AlSiS (R-3m) | r2SCAN+D4 | density 2.25 g/cm³ | energy above competing phases 23 meV/atom
TiTc2Se (P4/nmm) | r²SCAN | density 7.91 g/cm³ | energy above competing phases 166 meV/atom | cohesive energy 5.44 eV/atom | states at Fermi level 0.52 per eV per atom
Sc₃O₄ (Cmcm, no. 63) | GGA-PBEsol | density 4.34 g/cm³ | energy above competing phases 32 meV/atom | states at Fermi level 0.26 per eV per atom
Ti₂CTe₂ (R3̄m, no. 166) | optB86b-vdW | density 6.34 g/cm³ | energy above competing phases 95 meV/atom | states at Fermi level 0.90 per eV per atom
ZrNbAl₆ (P4/mmm, no. 123) | r²SCAN | density 4.33 g/cm³ | energy above competing phases 22 meV/atom | cohesive energy 4.69 eV/atom | states at Fermi level 0.22 per eV per atom
RbB₂PO₆ (Pna2₁, no. 33) | r²SCAN | density 2.92 g/cm³ | energy above competing phases 2 meV/atom | cohesive energy 5.88 eV/atom
Li₂Mg₁₂ScAlO₁₆ (P4/mmm, no. 123) | r2SCAN+rVV10 | density 3.58 g/cm³ | energy above competing phases 15 meV/atom | cohesive energy 5.50 eV/atom
HfRuP (Pnma) | r²SCAN | density 11.54 g/cm³ | energy above competing phases -116 meV/atom | cohesive energy 6.54 eV/atom | states at Fermi level 0.59 per eV per atom